According to PBEsol on HSE06 geometries, an interstitial W atom in zinc-blende GaAs (F-43m) (charge +1, spin 1/2, about C3v symmetry, nucleus: As with 4 Ga at 2.46 to 2.50 Å and 1 W at 2.89 Å, 2.89 Å from the atom with the most spin, mean of 3 alike) (remark: the isotropic part lacks core polarization; in a test radical the isotropic part was over 25% off the all-electron value) has an isotropic hyperfine coupling to arsenic-75 of -3.18 MHz and an axial hyperfine interaction parameter b for ⁷⁵As (where A∥ = a + 2b) of -2.35 MHz.